Computed values

Crystal, Space group, System, Method, Isomer shift against InSb (Sb) [mm/s], Quadrupole coupling (Sb) [mm/s], Field gradient Vzz (Sb) [×10²¹ V/m²], Field gradient's asymmetry (Sb)
tetragonal CaMg2NSb, #123, 121Sb Mössbauer effect, r2SCAN, 1.47, -7.99, 18.2, 0.00
Ag3Sb4F24, I-43d, 121Sb Mössbauer spectrum, r2SCAN, 9.84, 0.28, -0.63, 0.00
rhombohedral Mg2SbSe, #166, 121Sb Mössbauer effect, r2SCAN, -0.50, 11.29, -25.8, 0.00
hexagonal AuC2Hf4Sb, #187, 121Sb Mössbauer effect, r2SCAN, 0.32, 9.22, -21.0, 0.00
Zr6PtSb2, P-62m, 121Sb Mössbauer spectrum, r2SCAN, 2.15, -0.81, 1.85, 0.00
orthorhombic AgSbSe2, #62, 121Sb Mössbauer effect, r²SCAN+rVV10, -5.38, 8.87, -20.2, 0.05
Sc3Sb2Te, P63/mmc, 121Sb Mössbauer spectrum, r²SCAN+rVV10, 1.47, -1.12, 2.55, 0.00
orthorhombic Co2SbY5, #69, 121Sb Mössbauer effect, r2SCAN, 1.70, 1.61, -3.67, 0.27
orthorhombic AlS5SbSr2, #36, 121Sb Mössbauer effect, r2SCAN, -7.57, 7.66, -17.5, 0.06
AcZnSbO5, C2/c, 121Sb Mössbauer spectrum, r2SCAN, 8.27, -1.47, 3.36, 0.62
rhombohedral Ag4CaSb2, #166, 121Sb Mössbauer effect, r2SCAN, 0.69, -1.56, 3.55, 0.00
SbI3Cl8, P-1, 121Sb Mössbauer spectrum, r²SCAN+rVV10, 4.34, -4.50, 10.3, 0.42
Rh3Sb2As2, P21/c, 121Sb Mössbauer spectrum, r2SCAN, -0.36, -8.42, 19.2, 0.34
Tl5SbSe4Cl2, Amm2, 121Sb Mössbauer spectrum, r²SCAN+rVV10, 1.49, 0.64, -1.47, 0.08
tetragonal AuPd6Sb, #123, 121Sb Mössbauer effect, r2SCAN, 0.92, 0.20, -0.46, 0.00
Cu3SbTe4, Pmn21, 121Sb Mössbauer spectrum, r²SCAN+rVV10, -2.47, 0.43, -0.98, 0.34
La3Ni3Sb4, I-43d, 121Sb Mössbauer spectrum, r2SCAN, 0.81, 2.83, -6.45, 0.00
rhombohedral AgIn4SbSe8, #160, 121Sb Mössbauer effect, r²SCAN+rVV10, -7.97, 1.98, -4.51, 0.00
tetragonal O2SbY2, #139, 121Sb Mössbauer effect, r2SCAN, -0.49, 16.39, -37.4, 0.00
monoclinic ClMnSbSe2, #12, 121Sb Mössbauer effect, r²SCAN+rVV10, -6.08, 7.30, -16.7, 0.09
cubic LaSb3, #221, 121Sb Mössbauer effect, r²SCAN+rVV10, -2.52, -12.94, 29.5, 0.00
rhombohedral BrPb2Sb, #166, 121Sb Mössbauer effect, r²SCAN+rVV10, 0.25, 2.01, -4.58, 0.00
trigonal Cl9Cs2KSb2, #164, 121Sb Mössbauer effect, r²SCAN+rVV10, -9.58, 2.04, -4.66, 0.00
SbAs3, R-3m, 121Sb Mössbauer spectrum, r²SCAN+rVV10, -3.19, 1.75, -3.99, 0.00